According to DFT-PBEsol, rhombohedral SnGeSeTe (11-20) (R3m, #160) (8.4 Å film) has an E_surf of 0.3 J/m2.

At the WC level, hexagonal MoP (11-20) (6.4 Å film) shows a work function of 4.6 eV.

According to DFT-PBEsol, cubic NiCu (110) (Pm-3m, #221) (11.8 Å film) has a work function of 5.0 eV.

According to HSE06@PBE, the (10-10) surface of w-BN (P63mc) (4.4 Å film) has an electron affinity of 1.0 eV. Experiment gives BN (cubic, F-43m) an electron affinity of -0.3 eV.